Simulation summary

Formula & Symmetry & Functional & Result \\
\hline
Au3 Cu1 Mg4 & #166 & DFT (r2SCAN) & compression modulus 88 GPa \\
B6 Co1 Cr9 & #87 & DFT (r2SCAN) & ΔH_f -0.27 eV per atom \\